First-principles data

Rb2AuCuTe2, (100) film, ~8 Å thick, indexed on the ordered crystal's axes, outermost Rb replaced by K
functional: HSE06
absorptance of the freestanding film at 193 nm: 11.83 %

Ta2Nb (P-3m1), (10-10) surface, 16.1 Å film
functional: PBEsol
absorptance of the freestanding film at 193 nm: 21.71 %